DFT results

At the PBEsol level, a neutral vacancy on the Ti sublattice in orthorhombic Si4TiW (F222) (36-site supercell, all Δμ = 0 relative to the elemental phases) shows a ΔE_f of 3.13 eV. At the PBE level, Ga4N3As (Pmm2) shows a density ρ of 5.809 g/cm³, an average distance from each atom to its closest neighbor of 2.051 Å, a lattice parameter a of 3.378 Å, a b lattice parameter of 6.954 Å, a length of lattice vector c of 4.818 Å and an average distance between N and its 4 nearest neighbours of 2.019 Å.